Calculated properties

WSe₂ (2H polytype, P63/mmc) containing 3.2×10²⁰ Sb atoms per cm³ on 1% of its Se lattice sites, bulk layered structure, periodically repeated neutral impurities, r2SCAN+rVV10 lattice of the pure host, spin-orbit coupling not included by r2SCAN on r2SCAN+rVV10 geometries (remark: the same calculation in HSE06 missed its lab check) -> theoretical energy gap change due to doping, between the band edges of host character -0.025 eV
OH-functionalized amorphous SiO₂ (4.1 groups/nm²), reaction O-H* + Zr(NMe2)4 → O-Zr(NMe2)3* + HNMe2 (first ligand exchange), simulation box cross-sectional area: 1.45 nm2 by rev-vdW-DF2//r2SCAN+rVV10 (remark: not checked against measurements; one patch of a glass that a learned potential made) -> energy change on reactant adsorption (adsorbed minus separated) -0.99 eV, ΔE from infinitely separated reactants to infinitely separated products for the best of the sites tested -1.82 eV
H interstitial in amorphous InGaZnO₄ (cooling rate 270 K/ps), model 5 (168 atoms/cell) by HSE06 + transition-state theory with r2SCAN prefactors (remark: a learned potential made the glass; the activation energy is too high, to judge by measurements) -> defect diffusivity at 100 °C in charge state +1, as log10(D in cm²/s) -14.0, defect diffusivity at 200 °C in charge state +1, as log10(D in cm²/s) -11.5, defect diffusivity at 300 °C in charge state +1, as log10(D in cm²/s) -9.9, defect diffusivity at 400 °C in charge state +1, as log10(D in cm²/s) -8.8
cubic Si [Fd3̄m, No. 227], B_i at the core of the vacancy-type Frank partial dislocation, Burgers vector 1/3⟨111⟩, line along ⟨110⟩, fault plane (111), core structure: 5/7 ring, with every atom fourfold, one defect per 15.4 Å of line by dielectric-dependent r2SCAN hybrid on r2SCAN geometries (remark: the same calculation in r2SCAN missed its lab check) -> binding energy to the dislocation (positive = attractive) for a mid-gap Fermi level, charge state -1 at the core and +1 in the bulk 2.37 eV
VSi2 [P6222], cleavage on the (10-11) plane, C40 structure, a corrugated cut whose sides interlock by 0.03 Å, with Si outermost on both sides by r2SCAN+rVV10 on r2SCAN geometries (remark: not checked against measurements; r2SCAN probably overstates the clean faces' magnetism; this cut was chosen for its relaxed work, and a flat one may break fewer bonds) -> unrelaxed cleavage energy (total for both faces) 5.48 J m⁻², ideal cleavage strength (rigid separation, estimated at the opening where the r2SCAN stress peaks) 36.8 GPa
cluster of 2 Ag atoms on a MoSe₂ monolayer, lowest total energy among the structures sampled, no cluster-surface reaction by HSE06+D3(BJ)//r2SCAN+rVV10 (remark: the same calculation in r2SCAN+rVV10 missed its lab check) -> Eb/n relative to isolated adatoms (positive = attractive) 0.49 eV, detachment energy of one atom to an isolated adatom 0.98 eV, cluster binding energy per atom with respect to atoms in vacuum (> 0 if bound) 1.36 eV
SiO2 on Si0.5Ge0.5(001) strained to Si, Si atom (bonded to 1 H at 1.67 Å, 1 O at 1.70 Å, 2 Si at 2.31 to 2.32 Å and 1 Ge at 2.36 Å; bonded to the added H; 2.5 Å into the Si0.5Ge0.5 from the interface) at interstitial H (charge -1; 3.3 Å into the Si0.5Ge0.5 from the interface) in a stack by DFT-HSE06 (remark: one small model of the interface; the alloy is an ordered stand-in) -> Si IAO charge (ground state) 0.41 e
clean GaP(110) surface, etch step CF3I(g) → CF2 (on 1 Ga) + F (on 1 Ga) + I (on 1 P) (CF3I breaking its C-I bond), periodic surface cell, 1.25 nm² in area by HSE06-D3(BJ)//r2SCAN+rVV10 (remark: not checked against measurements) -> barrier height measured from the adsorbed state 1.55 eV, TS energy relative to separated reactants 0.80 eV, reverse barrier 1.25 eV, overall energy barrier (largest energy rise from any state to any later state) 1.55 eV
excess oxygen atom in a-TiB₂, mean across supercells by DFT-r2SCAN (remark: not checked against measurements; the glass itself settled at a saddle, which makes this unsure; an unconverged hop may be higher; a lower path may have been missed; a learned potential made the glass) -> zero-point correction to the activation energy of permeation (from triplet O2 gas) 0.02 eV
aqueous process yielding TiF₃(OP(O)(OH)₂) + Ti(OH)₃(NH₂) from H₃PO₄ + Ti(OH)₃(NHTiF₃), undissociated solutes at 1 mol L⁻¹ in pure water, no explicit solvent molecules by r2SCAN-D4/SMD//B3LYP-D4 (remark: checked against only a few measurements) -> change in Gibbs energy on reaction at 25 °C -74.3 kJ mol⁻¹
atomic O adsorbed on Ir(211) precovered with 5.5 O per nm², 1.82 nm² cell by r2SCAN+rVV10//rev-vdW-DF2 (remark: the same calculation in rev-vdW-DF2 missed its lab check on clean surfaces; the search may have missed a lower arrangement of the layer; the clean surface's cell may differ in width) -> ΔE_ads relative to the clean surface (positive = weaker adsorption) 1.10 eV
wurtzite AlN [P63mc], Ge on Al's site next to Zr on Al's site, charge +1, spin 1/2, about Cs symmetry, nucleus: Zr with 5 N at 2.04 to 2.71 Å, part of the defect and with the most spin by DD-PBE0 on HSE06 geometries (remark: hardly checked against measurements for such a metal; this charge is never the stable one; the orbital term is left out, and may be large; the isotropic part lacks core polarization) -> Zr-91 spin-dipolar hyperfine constant A_dip (A∥ = A_iso + 2A_dip) 19.9 MHz
amorphous Ga-Zn oxide (Ga:Zn = 5:1), Ga atom (bonded to 5 O; 2.90 Å from the defect) at an O vacancy holding two H (charge +2; as one H on metal and a hydroxyl; the missing O was bonded to 3 Ga; nearest metals Ga at 1.8 Å, Ga at 2.0 Å, Ga at 2.2 Å, Ga at 3.1 Å and Zn at 3.6 Å) by DFT-r2SCAN (remark: not checked against measurements; a learned potential made the glass; without the cell's charged background, about 0.2 eV higher per unit of positive charge; with the core hole its sign may differ) -> initial-state Ga 1s core-level binding energy shift relative to the Ga average in the defect-free film -0.05 eV, Ga 1s binding energy shift without final-state effects, relative to the same atom in the absence of the defect 0.08 eV
hydroxylated α-Al₂O₃(0001) slab bearing 15.3 bridging OH per square nanometer of surface, band of the Hf-O stretch of O bonded to two Al and Hf (mixed with the Al-O stretch of O bonded to two Al and Hf; one mode per cell) at the reacting site after the step O-H* + HfBr4 → O-HfBr3* + HBr, computational cell 1.4 nm² in area by r2SCAN+rVV10 (remark: not checked against measurements; the product may have lower forms) -> infrared band strength per cell for out-of-plane polarisation 130 km/mol
cubic NiSi₂ [Fm3̄m, No. 225], Co diffusion by exchange with a vacancy, Ni-substitutional, in a pair with V_Ni, rich limits at Δμi = 0 or zero vacancy formation energy, whichever is reached first, without other compounds by optB86b-vdW on r2SCAN geometries (remark: the same calculation in r2SCAN missed its lab check; an upper bound; diffusion in real samples may be far faster) -> Ea for diffusion, equilibrium cv, Ni-rich 5.80 eV, Ea for diffusion, equilibrium cv, Si-rich 4.82 eV
amorphous In-Ga oxide (In:Ga = 1:2), Ga atom (bonded to 4 O; 3.59 Å from the defect) at an O vacancy holding two H (charge +2; as one H on metal and a hydroxyl; the missing O was bonded to 1 In and 2 Ga; nearest metals Ga at 1.9 Å, In at 2.2 Å, Ga at 2.5 Å, Ga at 2.8 Å and Ga at 3.6 Å) by DFT-r2SCAN (remark: not checked against measurements; a learned potential made the glass; without the cell's charged background, about 0.2 eV higher per unit of positive charge; with the core hole its sign may differ) -> initial-state Ga 1s core-level binding energy shift relative to the Ga average in the defect-free film 0.35 eV, Ga 1s binding energy shift without final-state effects, relative to the same atom in the absence of the defect 0.17 eV
baddeleyite (ZrO₂), Ti(Zr)–Hf(Zr), charge -2, spin 1, about C1 symmetry, nucleus: O with 3 Zr at 2.11 to 2.20 Å and 1 Ti at 2.26 Å, 2.26 Å from the atom with the most spin by DD-PBE0 on HSE06 geometries -> a_iso(¹⁷O) 1.96 MHz, anisotropic ¹⁷O hyperfine coupling constant b (A∥ = a + 2b) -0.92 MHz, quadrupolar coupling constant χ of oxygen-17 -0.58 MHz, spin-up minus spin-down electron count in the atom's Voronoi cell 0.038 electrons
C substituting for Si at the Σ9 (221)[1-10] symmetric tilt grain boundary in fluorite CoSi2, 0.79 solute atoms per nm² by DFT-r2SCAN -> minimum C–Co separation 1.85 Å, minimum C–Si separation 2.05 Å, net atomic charge of the C solute from Bader analysis -1.33 e, increase in normal expansion over the pure, solute-free grain boundary -0.06 Å
bare TiN(100), one impact of a neutral 15 eV Ar atom, incident along the normal, aimed at a point 0.1 Å from the highest Ti atom, on a line that passes 0.10 Å from Ti 0.2 Å below the top and 0.10 Å from N 2.2 Å below the top, slab at 0 K, depths below the host's highest atom, negative above it by r2SCAN molecular dynamics (remark: one trajectory, not a mean) -> distance from the impinging particle to its closest neighbor after 59.7 fs of simulation time 2.87 Å, distance from the impinging particle to its closest neighbor after 79.3 fs of simulation time 3.13 Å, distance from the impinging particle to its closest neighbor after 99 fs of simulation time 3.12 Å, distance from the impinging particle to its closest neighbor after 115.8 fs of simulation time 3.34 Å, distance from the impinging particle to its closest neighbor after 132.6 fs of simulation time 3.82 Å, distance from the impinging particle to its closest neighbor after 152.3 fs of simulation time 4.66 Å
HCOOH adsorbed on hydroxylated monoclinic HfO2(001), with 7.6 bridging OH per nm², coverage 0.95 per nm², reacted: split into CHO2 (on Hf) and H (on O), 1 O-H bond opened by HSE06-D3//r2SCAN+rVV10 (remark: not checked against measurements; other products may be lower) -> reactive adsorption energy relative to the gas-phase molecule (negative = exothermic) -1.63 eV
added V atom in a-Ru₅₀Ti₅₀, geometry-optimized from the largest cavities, site average by DFT-r2SCAN (remark: a learned potential made the glass) -> Bader charge of V at the transition state of the easiest hop 0.61 e, Bader volume of V at the saddle point of the lowest-barrier hop 12.0 Å³, atomic magnetic moment of V at the saddle of the minimum-barrier hop 0.7 Bohr magnetons, NN distance of V (saddle point, lowest-barrier hop) 2.30 Å
β-Si3N4(0001) with 6.0 NH2 and 6.0 NH per nm², band of the Si-N stretch of NH bonded to Hf and Si (one mode per cell) at the reacting site before the step N-Hf(NH2)(NEtMe)2* + NH3 → N-Hf(NH2)2(NEtMe)* + HNEtMe (earlier: Hf(NEtMe)4 binds at N-H and loses NEtMe as HNEtMe, then NH3 replaces the grafted group's NEtMe with NH2, releasing HNEtMe), 1.5 nm² cell by rev-vdW-DF2 (remark: such values missed their lab check in r2SCAN+rVV10) -> harmonic normal-mode frequency 863 cm⁻¹
amorphous In-Zn mixed oxide with a molar In-to-Zn ratio of 1:5, H atom (neighbours Zn at 1.71 Å (which has 3 O), Zn at 1.73 Å (4 O); nearest O at 2.61 and 2.62 Å) at an O vacancy with one H 2.1 Å away (charge 0; as H on metal; the missing O was bonded to 4 Zn; the metals nearest to the vacant site are Zn at 1.9 Å, Zn at 2.0 Å, Zn at 2.1 Å, Zn at 2.4 Å and Zn at 2.7 Å) by HSE06 on r2SCAN geometries (remark: a learned potential made the glass; it may ionize in a larger cell; this form is never the stable one in HSE06) -> s contribution to the local spin moment in the PAW sphere 0.011 electrons
reaction 3 WO2Cl2(g) + 4 CO(g) → W(s) + 2 WOCl3(g) + 4 CO2(g) by optB88-vdW//rev-vdW-DF2 (remark: this method missed its lab check, putting depositions too far uphill) -> reaction energy without zero-point or thermal corrections -0.75 eV, reaction free energy at 200 °C with each gas at 1 bar 0.38 eV, reaction free energy at 300 °C with each gas at 1 bar 0.56 eV, reaction free energy at 400 °C with each gas at 1 bar 0.73 eV
gaseous VCpF, name: (cyclopentadienyl)fluorovanadium by binary-encounter-Bethe (BEB) theory on Hartree-Fock orbitals with an ωB97M-V threshold (remark: not checked against measurements) -> electron-impact TICS at 50 eV 13.2 Å², electron-impact TICS at 70 eV 14.3 Å², electron-impact TICS at 100 eV 14.3 Å², electron-impact TICS at 200 eV 11.9 Å², electron-impact TICS at 500 eV 7.27 Å², electron-impact TICS at 1000 eV 4.49 Å²
surface decomposition Al(C₂H₅)* → Al* + C₂H₅* on Ni₂Al₃(101̄1) terminated by aluminum by r2SCAN+rVV10//rev-vdW-DF2 (remark: this method puts whole depositions too far uphill) -> reaction energy E_rxn, non-interacting separate adsorbates -0.27 eV
clean (110) surface of molybdenum, Br atom (bonded to Ti, and to 2 Mo of the surface; one of 2 alike) of intact adsorbed TiBr4, θ = 0.89 nm⁻² by RPBE ΔSCF on r2SCAN+rVV10 geometries (remark: its lab check passed, but had no case like this; partly dissociated, with a bond stretched by over 18%; at best metastable, as a reacted form is lower) -> Br 3d5/2 BE (vs. EF, one-point calibration to experiment) 69.77 eV
amorphous In-Ga-Zn oxide (In:Ga:Zn = 1:3:6), Ga atom (neighbours O at 1.83, 1.85, 1.90 and 1.91 Å; nearest metal Zn at 2.93 Å), defect-free, quenched sample 5 by LAK ΔSCF on r2SCAN geometries (remark: not checked against measurements; a learned potential made the glass) -> Ga 2p binding energy relative to the average for gallium in the defect-free film 0.08 eV
bare Cu(111), N atom (bonded to 2 C and Si) of intact adsorbed SiMe(NMe2)3, coverage 1.14 per nm² by RPBE ΔSCF on r2SCAN+rVV10 geometries (remark: not checked against measurements; the hole is probably overscreened in this small cell; a charge-transfer final state, so the main line may lie higher) -> core-level N 1s binding-energy shift (relative to N bonded to 2 C and Si in gaseous SiMe(NMe2)3, after adding the adsorbate-free surface's work function) 0.87 eV
hydroxylated hexagonal La2O3(0001), with 10.0 OH per nm², O atom (in C4H13N2OTi; bonded to H and Ti; accepting an H bond from O) of the adsorbed product of the step O-Ti(NMe2)3* + H2O → O-Ti(NMe2)2(OH)* + HNMe2 (earlier: Ti(NMe2)4 binds at O-H and loses NMe2 as HNMe2), coverage 0.83 per nm² by r2SCAN ΔSCF on r2SCAN+rVV10 geometries (remark: not checked against measurements; one of several forms of this termination; the surface is metastable, as it has a lower form; the product may have lower forms) -> ΔBE_initial(O 1s) vs. O bonded to 2 H in H₂O(g) -1.71 eV
hexagonal GaN, Hᵢ–S(N), net spin moment: 0 μB for charge +2, 1 μB for charge +1 by DFT-r2SCAN (remark: one charge is never the lowest (negative U); the pair isn't bound at some charges; this method missed its lab check) -> (2+/+) level relative to the valence band maximum 2.31 eV, (2+/+) level's depth below the conduction band minimum 0.05 eV
amorphous Ga-Zn mixed oxide with a molar Ga-to-Zn ratio of 2:1, O atom (neighbours Ga at 1.86 Å (which has 4 O), Ga at 1.90 Å (4 O), Zn at 2.08 Å (4 O), Zn at 2.11 Å (4 O)), pristine, quenched model 2, 1 eV broadening, energies calibrated against the measured ZnO peak by r2SCAN with a full core hole (remark: not checked against measurements; a learned potential made the glass) -> X-ray absorption cross-section σ at O K-edge peak 1 of 3 1.48 Mb, σ_peak (O K-edge, 2nd of 3 peaks) 0.93 Mb, O K-edge XAS peak height (absolute cross section, 3rd of 3 peaks) 0.46 Mb